Computed values

| formula | functional | remark | reaction energy (each species adsorbed separately) [eV] |
|---|---|---|---|
| elementary step cyclo[C(CHCH)CHCHCHCH]* → cyclo[C(CCH)CHCHCHCH]* + H* on the Mo(110) surface | RPBE//rev-vdW-DF2 | not checked against measurements | -0.38 |
| cyclo[C(C(C)(CH$_3$))CCC(CH)CHCH]* + O* → cyclo[C(C(C)(CH$_3$))CCC(C)CHCH]* + OH* on Ru(0001) | optB88-vdW//rev-vdW-DF2 | not checked against measurements | 0.69 |